Within r²SCAN, Cu2 Pr1 Sn2 (space group P4/nmm) is found to have an average Bader charge of Pr of 1.52 e, an average Bader charge of Cu of -0.43 e and an average Bader charge of Sn of -0.33 e. Within r²SCAN, K$_{2}$Cu$_{2}$GeS$_{4}$ (space group P2/c, no. 13) is found to have an atomic volume of 21.5 Å³/atom. Within r²SCAN, MnFe4B2P (space group I4/mcm) is found to have a shear elastic modulus of 121 GPa, a Young modulus of 301 GPa, a Poisson's ratio ν of 0.24, a volumetric mass density of 7.05 g cm⁻³, a B of 193 GPa and an A^U of 0.11. the Ti-Ir-Zn compound Ti$_{4}$IrZn (space group P4/mmm, no. 123) was studied in r²SCAN, where its shear elastic modulus equals 79.9 GPa, its Young modulus equals 204 GPa, its Poisson's ratio ν equals 0.27, its volumetric mass density equals 7.92 g cm⁻³, its B equals 149 GPa and its A^U equals 1.2.